Calculated properties

mBJ gives LiAlO$_2$ (P4$_1$2$_1$2) an electron band mass of 0.56 m₀.
DFT-PBE gives Al$_2$BAs$_3$ (P3m1) (remark: doubtful: the gap is so narrow that the bands may be inverted) an electron band mass of 0.10 m₀.
DFT-PBE predicts that Sc$_2$InN$_3$ (P-3m1) (under uniaxial strain of -1% in the [0001] direction) has an electron band mass of 0.53 m₀.
DFT-PBEsol predicts that ordered InCl$_{0.75}$Br$_{0.25}$ (P4/mmm) (P = 3 GPa) (remark: doubtful) has an electron band mass of 0.09 m₀.
vdW-DF-C09 gives MnSbS3 (R-3) (-2.4% biaxial strain in the (0001) plane, other dimensions held) (remark: doubtful: the gap is so narrow that the bands may be inverted) an electron band mass of 0.75 m₀.
rev-vdW-DF2 gives Ge$_2$As$_2$Te$_5$ (P-3m1) (biaxial ε$_∥$ = -0.8%, (0001) plane) (remark: doubtful: the gap is so narrow that the bands may be inverted) an electron band mass of 0.06 m₀.
DFT-r2SCAN predicts that ordered Sn$_{0.25}$Si$_{0.75}$O$_2$ (P2/m) has an electron band mass of 0.45 m₀.
DFT (LDA) predicts that CaAl2HfO6 (Imm2) (+1.2% uniaxial strain along [100]) has an electron band mass of 1.08 m₀.
DFT-PBEsol gives MgCdZn2Se4 (Amm2) an electron band mass of 0.12 m₀.
PW91 gives CdHgZn2S4 (P3m1) an electron band mass of 0.10 m₀.
LDA+SOC gives ordered AlP$_{0.25}$As$_{0.75}$ (Amm2) an electron band mass of 0.30 m₀.
DFT (LDA) predicts that Sn$_2$GeSiO$_8$ (Pm) (biaxial ε$_∥$ = -0.75%, (001) plane) has an electron band mass of 0.25 m₀.
revTPSS predicts that LaH$_2$F (P4/mmm) has an electron band mass of 0.95 m₀.
PBE+D4 gives ordered Cd$_{0.25}$Zn$_{0.75}$O (I-42m) (remark: doubtful: the gap is so narrow that the bands may be inverted) an electron band mass of 0.07 m₀.
GLLB-SC predicts that Mg$_3$HgS$_2$Se$_2$ (Cm) has an electron band mass of 0.21 m₀.
DFT-r2SCAN gives SiGe5N8 (Pm) (+1.5% biaxial strain in the (001) plane) an electron band mass of 0.28 m₀.